crystal	case	theory	remark	result
amorphous In-Ga-Zn oxide (In:Ga:Zn = 2:1:2)	In atom (bonded to 5 O; 3.20 Å from the defect) at an O vacancy holding two H (charge +2; as one H on metal and a hydroxyl; the missing O was bonded to 1 In, 1 Ga and 2 Zn; nearest metals Zn at 1.8 Å, Zn at 2.0 Å, Ga at 2.2 Å, In at 2.9 Å and Zn at 3.3 Å)	LAK on r2SCAN geometries	such values missed their lab check, which had only other elements; a learned potential made the glass	¹¹⁵In quadrupole coupling C_Q (eQV_zz/h) 172 MHz
*BH$_{2}$Br → *BH$_{2}$ + *Br over Mo(111)	-	harmonic transition-state theory on optB88-vdW//rev-vdW-DF2	the same calculation in rev-vdW-DF2 missed its lab check on barriers; no saddle, as the path falls straight to the products; a reactant or product has no intact minimum	log10 of the backward rate constant in site⁻¹ s⁻¹ at 300 °C and unit coverages -2.2
amorphous InGaZnO4	O atom (bonded to 4 Zn; 3.27 Å from the defect) at an O vacancy (charge +2; the missing O was bonded to 2 In and 2 Zn; nearest metals Zn at 2.2 Å, In at 2.4 Å, In at 2.4 Å, Ga at 3.0 Å and Zn at 3.5 Å)	r²SCAN	not checked against measurements; a learned potential made the glass; includes a lasting rearrangement of the glass; without the cell's charged background, about 0.2 eV higher per unit of positive charge; with the core hole its sign may differ	initial-state O 1s core-level shift (CLS) from the mean O binding energy in the defect-free film 0.25 eV; initial-state chemical shift of the O 1s XPS binding energy from the same atom's defect-free value 0.11 eV
amorphous In-Ga-O with In:Ga = 1:5	In atom (neighbours O at 2.13, 2.13, 2.14, 2.20, 2.23 and 2.27 Å; nearest metal Ga at 2.99 Å; 2.83 Å from the defect) at interstitial H (charge 0; as H on metal; nearest metals Ga at 2.2 Å, In at 2.8 Å, Ga at 2.8 Å, Ga at 3.0 Å and Ga at 3.1 Å)	HSE06 on r2SCAN geometries	a learned potential made the glass; the structure isn't a minimum in HSE06; this form is never the stable one in HSE06	l = 0 component of the spin population in the atom's PAW augmentation sphere -0.002 electrons; p component of the local spin magnetization in the PAW sphere -0.002 electrons; d-projected spin population within the atomic PAW sphere 0.000 electrons